formula  space group  system  experimental value  functional  remark  result
hP12-tungsten diboride  -  evaluated at temperature T = 600 K  -  r2SCAN  metallic, and in good metals electrons carry most of the heat; by r2SCAN, their part is 64 W/(m K) at 300 K; the lattice part leaves out scattering by electrons, so may be too high  lattice thermal conductivity 27 W/mK; lattice thermal conductivity κ_pure of isotopically pure material 29 W/mK; κL at 100 nm grain size 15 W/mK; lattice thermal diffusivity αL 6.8 mm²/s; ρc_v 3.98 MJ/(m³ K); heat-capacity-weighted relative anharmonic linewidth (% of phonon frequency) 0.83
AgBiIn4S8  R3m  -  -  r2SCAN  -  electronic contribution to the dielectric constant 7.64; ionic contribution to the dielectric constant 8.08; RI 2.76; double refraction 0.102; sub-bandgap reflectance 0.220; electronic polarizability 55.2 Å³ per formula unit
BaZnTi2O6  C2/c  -  -  r2SCAN  -  electronic contribution to the dielectric constant 3.77; ionic contribution to the dielectric constant 9.98; RI 1.94; double refraction 0.079; sub-bandgap reflectance 0.103; electronic polarizability 17.7 Å³ per formula unit
VCoSi  F-43m  evaluated at temperature T = 300 K  -  r2SCAN  -  median phonon MFP for thermal transport 65 nm; median velocity of the phonons responsible for heat conduction 4.0 km/s; τ_median of heat-conducting phonons 16 ps
K2CuNbSe4  Fddd  evaluated at temperature T = 300 K  -  r2SCAN+rVV10  -  intragrain lattice thermal conductivity along a for a grain size of 100 nm 1.1 W/mK; κL along b in a single 100 nm grain 0.43 W/mK; c-axis lattice thermal conductivity of a single 100 nm grain 0.30 W/mK
Sr2CrNbO6  C2/m  -  -  r2SCAN+U  -  average phonon frequency of the Sr atoms 127 cm-1; average phonon frequency of the Cr atoms 325 cm-1; average phonon frequency of the Nb atoms 268 cm-1; average phonon frequency of the O atoms 416 cm-1
half-Heusler titanium cobalt antimonide  -  mobile electrons  -  r2SCAN+SOC  The undoped crystal's own electrons and holes change the coefficient by 10 μV/K or more up to 10¹⁹ per cm³ at 900 K, and the second set's often at heavier doping and lower temperature too. Those values hang on the gap, and on giving electrons and holes the same relaxation time. HSE06 gives these bands a gap of 1.40 eV  Seebeck coefficient α for a doping density of 1e+18/cm³ at 900 K -385 uV/K; Seebeck coefficient α for a doping density of 1e+19/cm³ at 900 K -618 uV/K; Seebeck coefficient α for a doping density of 1e+20/cm³ at 900 K -431 uV/K; Seebeck coefficient α for a doping density of 1e+21/cm³ at 900 K -238 uV/K
MgGaAlTeSe3  P1  electrons  -  r2SCAN+SOC  -  Seebeck coefficient α for a doping density of 1e+18/cm³ at 900 K -612 uV/K; Seebeck coefficient α for a doping density of 1e+19/cm³ at 900 K -416 uV/K; Seebeck coefficient α for a doping density of 1e+20/cm³ at 900 K -232 uV/K; Seebeck coefficient α for a doping density of 1e+21/cm³ at 900 K -97 uV/K
ordered In0.5Al0.5S  C2/c  -  -  HSE06+SOC  -  largest principal value of the undoped σ/τ tensor at 600 K 0.0031 ×10¹⁸ per Ω m s; largest principal value of the undoped σ/τ tensor at 900 K 0.10 ×10¹⁸ per Ω m s; σ2/τ (undoped, 600 K) 0.00050 ×10¹⁸ per Ω m s; σ2/τ (undoped, 900 K) 0.017 ×10¹⁸ per Ω m s; smallest principal value of intrinsic σ/τ at 600 K 0.00049 ×10¹⁸ per Ω m s; smallest principal value of intrinsic σ/τ at 900 K 0.017 ×10¹⁸ per Ω m s
chalcopyrite silver aluminum sulfide  I-42d  -  -  r2SCAN  signs depend on the cell's orientation  piezoelectric modulus d14 13.8 pC/N; piezoelectric modulus d36 5.1 pC/N
niobium tin carbide MAX phase  -  -  resistivity = 58 μΩ cm (300 K), resistivity = 57.7 μΩ cm (211 MAX phase, 300 K)  PBEsol+SOC  -  resistivity ρa at T = 300 K 12 micro-ohm cm; resistivity parallel to c at 300 K 28 micro-ohm cm
LaHBr2  P63/mmc  evaluated at temperature T = 600 K  -  r2SCAN+rVV10  -  κph ∥ a 3.9 W/mK; b-direction phonon thermal conductivity kph 3.9 W/mK; lattice thermal conductivity κl in the c direction 0.56 W/mK